RhSbS4 (C2/m, monoclinic) by r2SCAN+rVV10 => stiffness matrix element C11 34.7 GPa, stiffness matrix element C12 14.3 GPa, stiffness matrix element C13 18.5 GPa, stiffness matrix element C22 166 GPa, stiffness matrix element C23 41.7 GPa, stiffness matrix element C33 171 GPa
ordered SrIn0.75Ga0.25 (Pmm2, orthorhombic) by r2SCAN meta-GGA => stiffness matrix element C11 33.2 GPa, stiffness matrix element C12 22.3 GPa, stiffness matrix element C13 18.0 GPa, stiffness matrix element C22 64.3 GPa, stiffness matrix element C23 19.0 GPa, stiffness matrix element C33 59.2 GPa
NbScAs (P4/nmm, tetragonal) by r2SCAN meta-GGA => stiffness matrix element C11 171 GPa, stiffness matrix element C12 158 GPa, stiffness matrix element C13 67.0 GPa, stiffness matrix element C33 257 GPa, stiffness matrix element C44 74.9 GPa, stiffness matrix element C66 132 GPa
Sr4P2BrCl (P2/m, monoclinic) by r2SCAN+rVV10 => stiffness matrix element C46 3.1 GPa
SnBaGe (P3m1, trigonal) by r2SCAN meta-GGA => stiffness matrix element C11 83.3 GPa, stiffness matrix element C12 23.3 GPa, stiffness matrix element C13 26.7 GPa, stiffness matrix element C33 58.6 GPa, stiffness matrix element C44 33.6 GPa, stiffness matrix element C14 -15.3 GPa
CdInAsS (R3m) by r2SCAN+rVV10 => stiffness matrix element C11 98.7 GPa, stiffness matrix element C12 45.0 GPa, stiffness matrix element C13 38.9 GPa, stiffness matrix element C33 103 GPa, stiffness matrix element C44 19.0 GPa, stiffness matrix element C14 -8.6 GPa
AuAgPd2Mg4 (R-3m, rhombohedral) by r2SCAN meta-GGA => stiffness matrix element C11 154 GPa, stiffness matrix element C12 68.1 GPa, stiffness matrix element C13 53.9 GPa, stiffness matrix element C33 168 GPa, stiffness matrix element C44 27.8 GPa, stiffness matrix element C14 -20.1 GPa
Sc3MgRu2 (P4/mmm) by r2SCAN meta-GGA => stiffness matrix element C11 189 GPa, stiffness matrix element C12 60.6 GPa, stiffness matrix element C13 53.8 GPa, stiffness matrix element C33 97.0 GPa, stiffness matrix element C44 44.6 GPa, stiffness matrix element C66 33.4 GPa